Task: estimate the r²SCAN result for the symmetric Σ9 [1-10] tilt grain boundary with (114) boundary plane in fcc Ag (remark: a lower structure may exist; may depend on the cell's size).
Answer: radius of the largest interstitial hole, to the nearest nucleus 2.18 Å

Q: What does LAK + Boltzmann transport with a constant mean free path give for HfNi4As2 (P42/mnm) (r2SCAN structure) (remark: the same calculation in r2SCAN missed its lab check)?
A: The apparent Hall density at T = 295 K based on the magnitude of the average R$_H$ is 10.6 ×10²² cm⁻³ and the Hall mobility μ$_H$ at 295 K per nanometer of mean free path is 0.485 cm²/Vs.

Q: What does r²SCAN+rVV10 give for one Ir atom on free-standing pristine monolayer 1T-HfS2 (remark: this method missed its lab check)?
A: The binding energy at the global-minimum site with respect to the free atom, positive if bound is 4.86 eV and the lowest-energy-site energy with respect to bulk iridium is 2.73 eV.

Task: estimate the a collision-limit estimate on ωB97M(2)//PBE0-D3(BJ) result for the gas-phase reaction BH2(NEt2) → BH(NEt2) + H (remark: not checked against measurements).
Answer: upper bound on log10(k∞/s⁻¹) at 200 °C -32.0, upper bound on log10(k∞/s⁻¹) at 300 °C -23.4 and upper bound on log10(k∞/s⁻¹) at 400 °C -17.3

Task: estimate the GGA-PBEsol result for wz-AlN alloyed with As at an anion fraction of 4.17% (σ = 0, Al$_{48}$N$_{46}$As$_2$ supercell, monodomain) (remark: the same calculation in r2SCAN+rVV10 missed its lab check).
Answer: piezoelectric strain constant d$_{33}$ 5.5 pm/V, piezoelectric strain constant d$_{31}$ -2.2 pm/V, piezoelectric strain constant d$_{15}$ -3.1 pm/V and d$_{33,f}$ with in-plane substrate clamping, along c 4.27 pm/V

Task: estimate the DFT-LDA result for t-phase HfO$_2$ (P42/nmc) doped with 3.12% Gd (cation-site basis) and 1.56% F (anion-site basis) (unstressed, disorder represented by a single Hf$_{31}$GdO$_{63}$F quasirandom cell) (remark: not checked against measurements; the cell is held, and may deform if free).
Answer: average ion-clamped dielectric constant ε$_∞$ 5.17

Task: estimate the rev-vdW-DF2 on r²SCAN+rVV10 geometries result for the reaction Si-C + CH3OH → Si-OCH3 + H-C of one molecule with one Si-C bond in hydrogenated amorphous SiCN with 39 atomic percent hydrogen (simulated as Si$_{36}$N$_{22}$C$_{28}$H$_{54}$) (attack on Si bonded to 2 N and 2 C, cleaving one 1.92 Å bond to C that carries 1 H and 3 Si, at 93°, 102° and 146° to that bond, site chosen for low TS energy) (remark: the same calculation in r2SCAN+rVV10 missed its lab check on reaction energies; the glass is a bond-switching model).
Answer: net reaction energy E$_{rxn}$ (reference: molecule in vacuum and empty glass matrix, negative values favorable) -0.87 eV

Q: What does r²SCAN+rVV10 give for a shorted capacitor of polar (Pca21) Hf0.5Zr0.5O2 (111) between Ru(0001) electrodes (6 cation planes thick, ordered alloy, hcp Ru strained to fit the film, abrupt single-domain model, polarization counted from cubic fluorite, with 1/2 O added for each outermost cation at its top interface, polarized toward the top interface, planes counted from the interface that the polarization points away from) (remark: not checked against measurements)?
A: The DOS at the Fermi level in cation layer 1 is 0.079 per eV per cation, the DOS at the Fermi level in cation layer 2 is 0.0046 per eV per cation, the DOS at the Fermi level in cation layer 3 is 0.00021 per eV per cation, the DOS at the Fermi level in cation layer 4 is 6.2e-05 per eV per cation, the DOS at the Fermi level in cation layer 5 is 0.0012 per eV per cation and the DOS at the Fermi level in cation layer 6 is 0.032 per eV per cation.